Calculated properties

| formula | symmetry | system | theory | remark | result |
|---|---|---|---|---|---|
| Heusler LiAg2In | Fm-3m | +2% uniaxial strain along [111], other dimensions held | CHGNet 0.3.0 (machine-learned potential) | - | E_strain 1.212 meV per atom; σ_uniaxial (tensile > 0) 1.065 GPa |
| Pb7S4Se3 | R-3m | under uniaxial strain of -3% in the [11-20] direction, other dimensions fixed | DFT (PBEsol) | - | E_strain 7.883 meV per atom; σ_uniaxial (tensile > 0) -3.164 GPa |
| Sc4AlN5 | C2/m | (010) biaxial strain, ε = -2% | PET-OMat-S (machine-learned potential) | - | E_strain 12.99 meV per atom; half-trace of the in-plane stress tensor (compression negative) -9.758 GPa |
| Ga2NAs | P3m1 | +3% shear strain between [11-20] and [1-100] | DFT (PBE) | doubtful | E_strain 1.307 meV per atom |
| LaAgSb2 | P4/nmm | (100) biaxial strain, ε = +2.4% | DFT (r2SCAN) | doubtful | E_strain 10.24 meV per atom |
| B20 MnSi | - | uniaxial [110] strain of -2.4% | MACE-MPA-0 (machine-learned potential) | - | E_strain 6.304 meV per atom; σ_uniaxial (tensile > 0) -7.161 GPa |
| Cs4SnGeBr12 | R-3m | sheared by +2.25% between the [1-100] and [0001] axes | SevenNet-0 (machine-learned potential) | - | E_strain 0.136 meV per atom; stress in shear 0.050 GPa |
| tetragonal perovskite PbVO3 | - | biaxially strained by +1.6% in the (110) plane, cell otherwise fixed | PET-OMat-S (machine-learned potential) | - | E_strain 3.217 meV per atom; half-trace of the in-plane stress tensor (compression negative) 2.098 GPa |
| In3Ga3S2Se4 | Cm | (001) biaxial strain, ε = -1.5% | SevenNet-0+D3(BJ) (machine-learned potential) | - | E_strain 2.285 meV per atom; half-trace of the in-plane stress tensor (compression negative) -0.971 GPa |
| CoNiSi4 | R-3m | uniaxial [0001] strain of -1.6% | PET-MAD-S 1.6 (machine-learned potential) | - | E_strain 2.781 meV per atom; σ_uniaxial (tensile > 0) -4.419 GPa |
| LuYO3 | P3m1 | under uniaxial strain of +1% in the [11-20] direction, other dimensions fixed | AM05 | - | E_strain 0.880 meV per atom; σ_uniaxial (tensile > 0) 2.605 GPa |
| Sr2ZrSnO6 | P4/m | biaxially strained by +2% in the (001) plane, cell otherwise fixed | MACE-MPA-0+D3(BJ) (machine-learned potential) | - | E_strain 10.73 meV per atom; half-trace of the in-plane stress tensor (compression negative) 5.929 GPa |
| Zr6Co7Al16 | Fm-3m | uniaxial [001] strain of -1% | EAM (force field) | - | E_strain 0.177 meV per atom; σ_uniaxial (tensile > 0) -0.353 GPa |
| BiVC2 | P63mc | biaxially strained by +2.4% in the (0001) plane, cell otherwise fixed | PBE+D3(BJ) | - | E_strain 16.59 meV per atom; half-trace of the in-plane stress tensor (compression negative) 6.495 GPa |
| hawleyite (CdS) | - | under uniaxial strain of +2% in the [001] direction, other dimensions fixed | PET-OMat-S (machine-learned potential) | - | E_strain 2.235 meV per atom; σ_uniaxial (tensile > 0) 1.332 GPa |
| MgZnSn2O6 | R3 | (0001) biaxial strain, ε = +1% | DFT (PBEsol) | - | E_strain 2.241 meV per atom; half-trace of the in-plane stress tensor (compression negative) 3.453 GPa |